Y2Ni4Ga3 in Cmce, #64; r2SCAN; resistivity times mean free path along worst axis: 18.0 ×10⁻¹⁶ Ω m²
Hf3ZrMn2 in P4/mmm, #123; r2SCAN; electrons per atom (filled shells, Hf 5d): 3.2; band centre from the Fermi level (filled shells, Hf 5d): -1.64 eV; electrons per atom (filled shells, Zr 4d): 3.2; band centre from the Fermi level (filled shells, Zr 4d): -1.43 eV; electrons per atom (filled shells, Mn 3d): 5.6; band centre from the Fermi level (filled shells, Mn 3d): -2.51 eV